the reaction MoCl5* → MoCl4* + Cl* on Mo(110) precovered with 10.7 H per nm², 1.12 nm² cell
functional: harmonic transition-state theory on rev-vdW-DF2
remark: this method missed its lab check on clean surfaces' barriers; the saddle has no imaginary mode on a rigid slab; the layer rearranges into a higher form than its reference, and a lower one may exist; may be too fast, as any rise to the separated fragments isn't counted
log10 of the reactive sticking coefficient at 300 °C, neglecting site blocking by the layer: 0.0

reaction Ru(EtCp)(dmpd)* → Ru(dmpd)* + (EtCp)* on Ru(0001) precovered with 0.6 dmpd per nm², 1.59 nm² cell, dmpd: 2,4-dimethylpentadienyl
functional: harmonic transition-state theory on rev-vdW-DF2
remark: this method missed its lab check on clean surfaces' barriers; any barrier to entering the layer is left out; DFT didn't follow the whole path; the saddle is mainly another motion than the bond's breaking; may be too fast, as any rise to the separated fragments isn't counted
log10 of the reactive sticking coefficient at 300 °C, neglecting site blocking by the layer: -3.8